First-principles data

crystal	symmetry	measured	theory	result
MnO	R-3m, no. 166	ordered moment = 4.7 μB (NaCl type, rhombohedrally distorted, for Mn)	AM05	largest local spin magnetic moment μ_spin 3.973 μB
PbSn	Cm, no. 8	-	DFT-PBEsol	crystallographic density D_x 7.108 g/cc; mean nearest-neighbour distance 2.887 Å; a-axis length 15.76 Å; lattice parameter b 4.744 Å; cell length c 8.266 Å; β angle of the conventional unit cell 99.81 deg